We ran rev-vdW-DF2 on PtCl(CO)2* → PtCl(CO)* + CO* on Si-terminated PtSi(011) (b < a < c) (remark: the barrier may be too low, as DFT didn't follow the whole path) and found that its Pt-C distance in the transition state (breaking bond) is 2.97 Å, its magnitude of the transition state's imaginary frequency (rigid slab) is 93 cm-1, its net Bader charge on the adsorbate in the transition state is -1.82 e and its zero-point correction to the forward barrier is -0.03 eV.